Q: What does rev-vdW-DF2 give for As₂BrHSr₄ in R-3m?
A: The ΔEf is -1.27 eV/atom.

Task: estimate the hybrid DFT (HSE06) result for ZrGa2-type Al₂Ti (under biaxial strain of -3% in the (100) plane, other dimensions fixed) (remark: without LO-TO splitting).
Answer: ω_max(Γ) 396 cm⁻¹